Formula; Symmetry; System; Functional; Remark; Result
non-crystalline GeSe; -; reaction Ge-Se + H2 → Ge-H + H-Se of one molecule with one Ge-Se bond, attack on Ge bonded to 3 Se, cleaving one typical 2.52 Å bond to Se that bridges 2 Ge at 109°; r2SCAN on r2SCAN+rVV10 geometries; "barely checked against measurements; a learned potential made the glass; probably about 0.2 eV too low, to judge by coupled cluster on molecules; the attacked bond doesn't fully break"; activation barrier (from the molecule's lowest state beside the bond) 1.44 eV
near-interface V_C for SiO₂ on polar-face 4H-SiC (model 3); -; depth 3.2 Å in 4H-SiC from interface 2, C-face (000-1) 4H-SiC/SiO₂, 4-fold Si-coordinated site; TASK; "one site in one model; includes a wider rearrangement of the stack; the carrier is trapped on other atoms nearby; involves a charge that breaks a bond of the interface's own; the same calculation in HSE06 missed its lab check"; effective correlation energy U (charge -1) -0.20 eV
N_Si associated with H near the interface between SiO₂ and Si(001), model 3; -; depth in a-SiO₂ = 0.8 Å, relative to interface 1; r2SCAN; "one site in one model; includes a wider rearrangement of the stack; its rebonding leaves an atom further out short of a bond; the passivant doesn't stay bonded at the defect; its depth differs with its charge; not checked against measurements"; binding energy (positive if bound) relative to a free H atom (charge +1 before and after) 1.28 eV
gaseous Ru(CO)4(SMe2); -; name: tetracarbonyl(dimethyl sulfide)ruthenium; G0W0@ωB97X-D3(BJ)//ωB97X-D3(BJ); not checked against measurements; binding energy of occupied level 19 (counted from the highest, with levels of like energy grouped) 34.2 eV
amorphous Ga-Zn oxide (Ga:Zn = 2:1); -; "O atom (bonded to 2 Ga and 1 Zn; 3.73 Å from the defect) at an O vacancy with one H 2.5 Å away (charge -1; as H on metal; the missing O was bonded to 2 Ga and 2 Zn; the metals nearest to the vacant site are Zn at 1.6 Å, Ga at 2.1 Å, Ga at 2.2 Å, Zn at 2.4 Å and Ga at 3.6 Å)"; r2SCAN; "not checked against measurements; a learned potential made the glass; metals trap two of the electrons; without the cell's charged background, about 0.2 eV higher per unit of positive charge; with the core hole its sign may differ"; "initial-state O 1s binding-energy shift (relative to its element's mean in the defect-free film) -0.39 eV; initial-state O 1s binding-energy shift (relative to the same atom without the defect) -0.20 eV"
RuTi; Pm-3m; Y migration by the vacancy mechanism, on Ti's site, paired with a vacancy of Ti; PBEsol on r2SCAN geometries; not checked against measurements; solute-vacancy binding energy (positive if they attract) 0.17 eV
Co substitution for Al at the (112)[1-10] symmetric tilt GB in CuAl₂ (θ phase); -; one segregated atom for every 0.83 nm² of boundary; r2SCAN; "not checked against measurements; a lower, rearranged form isn't counted; the fracture surfaces are metastable"; free-surface segregation energy from a substitutional site in bulk CuAl2 (negative if bound) (solute left where the cleavage finds it) -0.31 eV
hydroxylated monoclinic ZrO₂(-111) with 4.5 bridging OH per nm²; -; ordered monolayer of the silanetriol C4H12O3Si (O-H* + R-Si(OH)3 → O-Si(OH)2R* + H2O, R = butyl), 4.51 × 10¹⁴ molecules/cm², 2 per cell; BEEF-vdW on rev-vdW-DF2 geometries; "not checked against measurements; the silanes aren't cross-linked; includes a rearrangement of the surface"; reaction energy per molecule (from the uncoated surface and the gas, negative if favourable) -0.84 eV
dissociation of adsorbed CHCHCHCC into adsorbed CHCHCH and C2 on Al/Cu-terminated η2-CuAl(001) (axis setting b < c < a); -; -; rev-vdW-DF2; "this method missed its lab check; the surface itself rearranges"; activation barrier from the adsorbed reactant 0.98 eV
SiO₂(101) (α-cristobalite, 4.9 single silanols/nm²); -; band of the skeletal bend at N bonded to two C, Hf and Si (one mode per cell) at the reacting site after the step Hf-O-H* + SiH(NMe2)3 → Hf-O-SiH(NMe2)2* + HNMe2 (earlier: HfCl4 binds at O-H and loses Cl as HCl, then H2O replaces the grafted group's Cl with OH, releasing HCl (three times)), A_cell = 1.6 nm²; PBEsol; "such values missed their lab check in r2SCAN+rVV10; the product may have lower forms"; harmonic wavenumber 407 cm-1
V_O–Cl complex near the a-La₂O₃/a-SiO₂ interface; -; depth in a-La₂O₃ = 1.8 Å, relative to interface 1; HSE06; one site in one model; "net spin moment (charge state -1) 0.00 μB; length of the Cl atom's shortest bond, to La (charge state -1) 2.941 Å; intrinsic atomic orbital (IAO) charge of the Cl atom (charge state -1) -0.31 e; largest Hirshfeld spin of one atom, on La (charge state -1) -0.10 μB"
amorphous In-Ga-Zn-O (In:Ga:Zn = 2:3:1); -; "Zn atom (neighbours O at 1.99, 2.00, 2.04, 2.13 and 2.25 Å; nearest metal Ga at 2.66 Å; 4.32 Å from the defect) at an O vacancy holding one H (charge 0; as H on metal; the missing O was bonded to 1 In, 2 Ga and 1 Zn; nearest metals Ga at 1.8 Å, Ga at 2.2 Å, In at 2.4 Å, Zn at 2.9 Å and Ga at 3.6 Å)"; HSE06 on r2SCAN geometries; "a learned potential made the glass; it may ionize in a larger cell; this form is never the stable one in HSE06"; "net s spin on the atom (in its PAW sphere) 0.018 electrons; net p spin on the atom (in its PAW sphere) 0.017 electrons; net d spin on the atom (in its PAW sphere) 0.016 electrons"
the reaction AlI3* → AlI2* + I* on Al/Ni-terminated NiAl(110) precovered with 2.4 dmap per nm²; -; 1.64 nm² cell, dmap: 1-dimethylamino-2-propoxide; harmonic transition-state theory on optB88-vdW//rev-vdW-DF2; "the same calculation in rev-vdW-DF2 missed its lab check on clean surfaces' barriers; it may split as it lands; the layer has a lower arrangement that the search missed; the saddle has no imaginary mode on a rigid slab; may be too fast, as any rise to the separated fragments isn't counted"; "log10 of the forward rate constant in s⁻¹ (200 °C) 8.2; log10 of the forward rate constant in s⁻¹ (300 °C) 8.9; log10 of the forward rate constant in s⁻¹ (400 °C) 9.5"
OH/H-terminated Ge(100)-(2×1) (one of each per dimer, all OH on the same side of the dimer row); -; "Cl atom (in Cl3Ti; bonded to Ti; one of 3 alike) of the adsorbed product of the step O-H* + TiCl4 → O-TiCl3* + HCl, surface coverage 0.78 nm⁻²"; PBEsol ΔSCF on r2SCAN+rVV10 geometries; "not checked against measurements; the product may have lower forms"; core-level Cl 2p3/2 binding-energy shift (relative to Cl bonded to Ti in gaseous TiCl4) -2.33 eV
amorphous In-Ga-Zn-O (In:Ga:Zn = 3:2:1); -; "O atom (bonded to 2 In and 1 Ga; 3.39 Å from the defect) at an O vacancy (charge 0; the missing O was bonded to 1 In and 2 Ga; nearest metals Ga at 1.5 Å, In at 1.9 Å, Ga at 2.2 Å, Ga at 3.4 Å and Ga at 3.5 Å)"; r2SCAN; "such values missed their lab check; a learned potential made the glass"; "quadrupole coupling C_Q of ¹⁷O 5.97 MHz; field-gradient asymmetry η 0.05"
amorphous InGaZnO₄ (a-InGaZnO₄); -; "O atom (of a hydroxyl; neighbours In at 2.21 Å (which has 6 O), In at 2.22 Å (6 O), Ga at 2.23 Å (5 O); H at 0.965 Å; 0.96 Å from the defect) at interstitial H (charge +1; as a hydroxyl; nearest metals Ga at 2.6 Å, In at 2.7 Å, In at 2.7 Å, Ga at 3.0 Å and Zn at 3.4 Å)"; r2SCAN; "such values missed their lab check; a learned potential made the glass; includes a lasting rearrangement of the glass"; "quadrupole coupling C_Q of ¹⁷O -6.68 MHz; field-gradient asymmetry η 0.33"